{"formula": "(111)-oriented Si slab with each top Si atom singly terminated by Cl", "case": "one impact of a neutral 25 eV Ar atom, vertical incidence, aimed 0.1 Å from the highest Si, line passing 0.10 Å from an Cl at z = +2.1 Å and 0.10 Å from an Si at z = 0 (z up from the top), slab 0 K", "xc": "r2SCAN molecular dynamics", "remark": "not checked against measurements; one trajectory, not a mean", "Ar kinetic energy after reflection [eV]": 0.95, "fraction of incident energy retained by the reflected Ar [%]": 3.8, "angle of emergence of the backscattered Ar from the normal [degrees]": 28, "θ_scat of reflected Ar (measured from the incident direction) [degrees]": 152}